Relaxed structures from a DFT study of atomic N adsorbed on bare Ni(100)

They can include metastable forms and reference structures, such as a clean host or a free molecule. Learned potentials proposed many of the starting structures, and made any amorphous part.

A slab (NNi64, net moment 38.7 μB), relaxed in rev-vdW-DF2 with the first 32 atoms held:
65
Lattice="9.8913 0 0 0 9.8913 0 0 0 22.2024" pbc="T T F"
Ni 1.236 1.236 5.046
Ni 3.709 1.236 5.046
Ni 6.182 1.236 5.046
Ni 8.655 1.236 5.046
Ni 1.236 3.709 5.046
Ni 3.709 3.709 5.046
Ni 6.182 3.709 5.046
Ni 8.655 3.709 5.046
Ni 1.236 6.182 5.046
Ni 3.709 6.182 5.046
Ni 6.182 6.182 5.046
Ni 8.655 6.182 5.046
Ni 1.236 8.655 5.046
Ni 3.709 8.655 5.046
Ni 6.182 8.655 5.046
Ni 8.655 8.655 5.046
Ni 0 0 6.795
Ni 2.473 0 6.795
Ni 4.946 0 6.795
Ni 7.419 0 6.795
Ni 0 2.473 6.795
Ni 2.473 2.473 6.795
Ni 4.946 2.473 6.795
Ni 7.419 2.473 6.795
Ni 0 4.946 6.795
Ni 2.473 4.946 6.795
Ni 4.946 4.946 6.795
Ni 7.419 4.946 6.795
Ni 0 7.419 6.795
Ni 2.473 7.419 6.795
Ni 4.946 7.419 6.795
Ni 7.419 7.419 6.795
Ni 1.236 3.688 8.549
Ni 3.731 6.182 8.549
Ni 1.236 1.236 8.556
Ni 3.711 1.236 8.565
Ni 6.182 1.236 8.575
Ni 8.654 1.236 8.565
Ni 3.703 3.715 8.566
Ni 6.182 3.708 8.565
Ni 8.661 3.715 8.567
Ni 1.236 6.182 8.569
Ni 6.182 6.182 8.556
Ni 8.634 6.182 8.55
Ni 3.703 8.649 8.567
Ni 8.661 8.65 8.567
Ni 1.236 8.677 8.55
Ni 6.182 8.656 8.565
Ni 0.006 0.011 10.259
Ni 2.466 0.01 10.259
Ni 0.006 2.463 10.259
Ni 2.466 2.462 10.259
Ni 4.939 2.48 10.261
Ni 7.425 2.48 10.261
Ni 2.516 4.902 10.346
Ni 9.849 4.903 10.349
Ni 4.956 4.952 10.259
Ni 7.408 4.951 10.259
Ni 4.957 7.412 10.259
Ni 7.408 7.412 10.259
Ni 2.516 7.461 10.349
Ni 9.848 7.462 10.349
Ni 4.939 9.885 10.261
Ni 7.426 9.884 10.261
N 1.236 6.182 10.59

A slab (NNi64, net moment 38.5 μB), relaxed in vdW-DF2 with the first 32 atoms held:
65
Lattice="10.2343 0 0 0 10.2343 0 0 0 22.9724" pbc="T T F"
Ni 1.279 1.279 5.221
Ni 3.837 1.279 5.221
Ni 6.397 1.279 5.221
Ni 8.955 1.279 5.221
Ni 1.279 3.837 5.221
Ni 3.837 3.837 5.221
Ni 6.397 3.837 5.221
Ni 8.955 3.837 5.221
Ni 1.279 6.397 5.221
Ni 3.837 6.397 5.221
Ni 6.397 6.397 5.221
Ni 8.955 6.397 5.221
Ni 1.279 8.955 5.221
Ni 3.837 8.955 5.221
Ni 6.397 8.955 5.221
Ni 8.955 8.955 5.221
Ni 0 0 7.031
Ni 2.558 0 7.031
Ni 5.118 0 7.031
Ni 7.676 0 7.031
Ni 0 2.558 7.031
Ni 2.558 2.558 7.031
Ni 5.118 2.558 7.031
Ni 7.676 2.558 7.031
Ni 0 5.118 7.031
Ni 2.558 5.118 7.031
Ni 5.118 5.118 7.031
Ni 7.676 5.118 7.031
Ni 0 7.676 7.031
Ni 2.558 7.676 7.031
Ni 5.118 7.676 7.031
Ni 7.676 7.676 7.031
Ni 1.279 3.811 8.843
Ni 3.865 6.397 8.843
Ni 8.929 6.397 8.844
Ni 1.279 8.982 8.844
Ni 1.279 1.279 8.856
Ni 3.838 1.279 8.866
Ni 6.397 1.279 8.875
Ni 8.955 1.279 8.866
Ni 3.83 3.846 8.868
Ni 6.397 3.838 8.866
Ni 8.963 3.846 8.869
Ni 1.279 6.397 8.85
Ni 6.397 6.397 8.856
Ni 3.83 8.947 8.869
Ni 8.963 8.948 8.869
Ni 6.397 8.955 8.866
Ni 0.007 0.005 10.611
Ni 2.551 0.004 10.611
Ni 0.007 2.554 10.611
Ni 2.551 2.553 10.611
Ni 5.11 2.566 10.611
Ni 7.683 2.566 10.611
Ni 5.122 5.125 10.611
Ni 7.67 5.124 10.611
Ni 5.123 7.669 10.611
Ni 7.67 7.669 10.611
Ni 5.11 10.227 10.611
Ni 7.684 10.226 10.611
Ni 2.601 5.075 10.708
Ni 10.193 5.076 10.711
Ni 2.601 7.718 10.711
Ni 10.192 7.719 10.711
N 1.279 6.397 10.915

A slab (NNi64, net moment 41.6 μB), relaxed in RPBE with the first 32 atoms held:
65
Lattice="10.0491 0 0 0 10.0491 0 0 0 22.5566" pbc="T T F"
Ni 1.256 1.256 5.127
Ni 3.768 1.256 5.127
Ni 6.281 1.256 5.127
Ni 8.793 1.256 5.127
Ni 1.256 3.768 5.127
Ni 3.768 3.768 5.127
Ni 6.281 3.768 5.127
Ni 8.793 3.768 5.127
Ni 1.256 6.281 5.127
Ni 3.768 6.281 5.127
Ni 6.281 6.281 5.127
Ni 8.793 6.281 5.127
Ni 1.256 8.793 5.127
Ni 3.768 8.793 5.127
Ni 6.281 8.793 5.127
Ni 8.793 8.793 5.127
Ni 0 0 6.903
Ni 2.512 0 6.903
Ni 5.025 0 6.903
Ni 7.537 0 6.903
Ni 0 2.512 6.903
Ni 2.512 2.512 6.903
Ni 5.025 2.512 6.903
Ni 7.537 2.512 6.903
Ni 0 5.025 6.903
Ni 2.512 5.025 6.903
Ni 5.025 5.025 6.903
Ni 7.537 5.025 6.903
Ni 0 7.537 6.903
Ni 2.512 7.537 6.903
Ni 5.025 7.537 6.903
Ni 7.537 7.537 6.903
Ni 1.256 1.256 8.698
Ni 3.769 1.256 8.704
Ni 6.281 1.256 8.71
Ni 8.792 1.256 8.705
Ni 1.256 3.75 8.689
Ni 3.761 3.776 8.707
Ni 6.281 3.768 8.704
Ni 8.8 3.776 8.708
Ni 1.256 6.281 8.674
Ni 3.787 6.281 8.689
Ni 6.281 6.281 8.698
Ni 8.774 6.281 8.69
Ni 1.256 8.812 8.69
Ni 3.761 8.786 8.708
Ni 6.281 8.794 8.705
Ni 8.8 8.786 8.708
Ni 0.005 0.005 10.416
Ni 2.508 0.005 10.416
Ni 0.005 2.507 10.416
Ni 2.508 2.508 10.415
Ni 5.018 2.518 10.416
Ni 7.543 2.519 10.417
Ni 5.029 5.029 10.415
Ni 7.532 5.029 10.416
Ni 5.029 7.532 10.416
Ni 7.532 7.532 10.416
Ni 5.018 10.043 10.417
Ni 7.543 10.043 10.417
Ni 2.532 5.005 10.5
Ni 10.03 5.005 10.5
Ni 2.532 7.557 10.5
Ni 10.029 7.557 10.5
N 1.256 6.281 10.892
